Formula & Space group & System & Theory & Remark & Result \\
\hline
GaAs & F-43m & Cu interstitial at the (111) intrinsic stacking fault, q = +1 & PBEsol on rescaled r²SCAN geometries (VASP) & not checked against measurements; uncertain by about 0.005 eV from the potential step across the fault & minimum segregation energy over sites in the planar fault, for the side of the polar fault on which the defect has the lower energy, negative if bound to the fault -0.036 eV \\
Hf_Ni substitutional defect 0.7 Å beneath the Ni-terminated (100) surface of δ-Ni2Si & - & lattice parameters b < a < c & RPBE on rescaled rev-vdW-DF2 geometries & the same calculation in rev-vdW-DF2 missed its lab check on pure metals; reference state: a whole plane shifted sideways, so it may depend on the slab's size & energy change on moving the impurity to this site from an equivalent site 3.8 Å below the surface -0.35 eV \\
RuAl & Pm-3m & Ti on Al's site at the top of the slip by [001] on (110) & PBEsol on r²SCAN geometries & not checked against measurements; the reference site may not be converged; the straight path's top, though a path that relaxes sideways is lower & segregation energy at the site closest to the fault plane (negative = bound) 0.483 eV; segregation energy at the lowest-energy site near the fault (negative = bound) -0.016 eV \\
SiC & P6_3mc & substitutional Sb on the Si site at the (4,4) quadruple Shockley stacking fault on the (0001) plane, 4H polytype, Zhdanov notation read towards the Si face, charge state +1 & r²SCAN (VASP) & not checked against measurements; uncertain by about 0.01 eV from the potential step across the fault & segregation energy (on the site nearest the fault plane, negative if bound, from the bulk's hexagonal site, from the side of the polar fault on which the guest's energy is lower) 0.129 eV; segregation energy (on the lowest site near the fault, negative if bound, from the bulk's hexagonal site, from the side of the polar fault on which the guest's energy is lower) 0.122 eV \\
AlP & F-43m & Sc substituting for Al at an intrinsic stacking fault (ISF) on (111), q = 0 & r²SCAN (VASP) & not checked against measurements & segregation energy at the site closest to the fault plane (negative = bound) -0.084 eV; change in the fault energy per 1% of sites (of the Al sites, estimated for a dilute random solution) -1.8 mJ/m² \\
Ta & Im-3m & Y on Ta's site at the coherent twin boundary on (112), after sliding sideways from the ideal structure & RPBE on r²SCAN geometries & not checked against measurements; the reference site may not be converged & segregation energy at the site closest to the fault plane (negative = bound) -0.215 eV \\
Re & P6_3/mmc & molybdenum on a rhenium site at an I2-type (0001) stacking fault & RPBE on r²SCAN geometries & not checked against measurements & segregation energy at the site closest to the fault plane (negative = bound) -0.197 eV \\
InP & F-43m & Be substituting for In at the (111) coherent twin boundary, rotation-type twin, total supercell charge -1 & HSE06 on r²SCAN geometries (VASP) & not checked against measurements; uncertain by about 0.005 eV from the potential step across the fault & dopant segregation energy at the site closest to the fault plane, taken from the side of the polar fault with the lower dopant energy, negative values meaning segregation is favored 0.033 eV; dopant segregation energy at the most favorable site near the fault, taken from the side of the polar fault with the lower dopant energy, negative values meaning segregation is favored 0.001 eV \\
Al & Fm-3m & Al vacancy at the unstable stacking fault for 1/6[11-2](111) slip & RPBE on r²SCAN geometries & not checked against measurements & segregation energy at the site closest to the fault plane (negative = bound) -0.025 eV \\
ZnO & P6_3mc & Sb_O at the PSF on the (11-20) plane, 1/2[1-101] translation, in the -1 charge state & PBEsol on r²SCAN geometries & not checked against measurements & segregation energy at the site closest to the fault plane (negative = bound) -0.788 eV \\
Ru & P6_3/mmc & silicon on a ruthenium site at an I2-type (0001) stacking fault & PBEsol on r²SCAN geometries & not checked against measurements & segregation energy at the site closest to the fault plane (negative = bound) -0.348 eV \\
InAs & F-43m & tin on an arsenic site at an antiphase domain boundary lying on (110), with an in-plane translation away from the ideal structure, q = -1 & PBEsol on r²SCAN geometries & not checked against measurements; the reference site may not be converged & segregation energy at the site closest to the fault plane (negative = bound) -0.475 eV \\
NiAl & Pm-3m & copper on an aluminum site at an antiphase domain boundary lying on (110), R = 1/2[1-11], after in-plane sliding away from the ideal structure & RPBE on r²SCAN geometries & not checked against measurements & segregation energy at the site closest to the fault plane (negative = bound) -0.106 eV \\
Ge & Fd-3m & interstitial helium at a coherent (111) twin boundary, q = 0 & HSE06 on r²SCAN geometries (VASP) & not checked against measurements & segregation energy at the lowest-energy site in the fault (negative = bound) -0.274 eV \\
ZnTe & F-43m & Mn substituting for Zn at an intrinsic stacking fault (ISF) on (111), q = 0 & r2SCAN meta-GGA & not checked against measurements & segregation energy at the site closest to the fault plane (negative = bound) -0.019 eV; change in fault energy per 1% of sites, estimated for a dilute random solid solution -0.2 mJ/m² \\
one tantalum atom incorporated on the silicon sublattice in the outermost plane of the silicon-terminated (011) face of IrSi & - & lattice parameters b < a < c & RPBE on rescaled rev-vdW-DF2 geometries & the same calculation in rev-vdW-DF2 missed its lab check on pure metals; reference state: a whole plane shifted sideways, so it may depend on the slab's size & energy change on moving the impurity to this site from an equivalent site 4.5 Å below the surface 0.48 eV \\
GaN & P6_3mc & Sb_Ga at the (0001) extrinsic stacking fault, q = 0 & HSE06 on r²SCAN geometries & not checked against measurements; a lower structure may be missing & segregation energy at the site closest to the fault plane (negative = bound) -0.096 eV; segregation energy at the lowest-energy site near the fault (negative = bound) -0.097 eV \\
Rh & Fm-3m & Ga substituting for Rh at an intrinsic stacking fault (ISF) on (111) & PBEsol on r²SCAN geometries & not checked against measurements & segregation energy at the site closest to the fault plane (negative = bound) -0.137 eV \\
Ir & Fm-3m & Pd on Ir's site at the top of the slip by 1/6[11-2] on (111) & r2SCAN meta-GGA & not checked against measurements & segregation energy at the site closest to the fault plane (negative = bound) -0.219 eV; change in fault energy per 1% of sites, estimated for a dilute random solid solution -7.1 mJ/m² \\
AlAs & F-43m & Ga substituting for Al at an intrinsic stacking fault (ISF) on (111), q = 0 & PBEsol on r²SCAN geometries & not checked against measurements & segregation energy at the site closest to the fault plane (negative = bound) 0.010 eV; segregation energy at the lowest-energy site near the fault (negative = bound) 0.002 eV \\
W & Im-3m & Se_W at the unstable stacking fault along the 1/2[11-1] slip path on (112) & r2SCAN meta-GGA & not checked against measurements & segregation energy at the site closest to the fault plane (negative = bound) -1.782 eV \\
AlN & P6_3mc & substitutional As on the Al site at the (10-10) IDB*, q = 0 & PBEsol on r²SCAN geometries & not checked against measurements & segregation energy at the site closest to the fault plane (negative = bound) -0.186 eV \\
GaP & F-43m & Be substituting for Ga at the (111) coherent twin boundary, rotation-type twin, total supercell charge -1 & r²SCAN (VASP) & not checked against measurements; uncertain by about 0.005 eV from the potential step across the fault & dopant segregation energy at the site closest to the fault plane, taken from the side of the polar fault with the lower dopant energy, negative values meaning segregation is favored 0.032 eV; dopant segregation energy at the most favorable site near the fault, taken from the side of the polar fault with the lower dopant energy, negative values meaning segregation is favored 0.001 eV \\
P in place of one Ti atom 4.2 Å below the Si-terminated C49-TiSi2(021) surface & - & axes a < c < b, P relaxes off the site & RPBE on rescaled rev-vdW-DF2 geometries & the same calculation in rev-vdW-DF2 missed its lab check on pure metals; the real surface would probably be partly covered by its own adatoms; reference state: metastable, as a structure with a displaced host atom lies over 1 eV lower & energy change on moving the impurity to this site from an equivalent site 4.5 Å below the surface -0.40 eV \\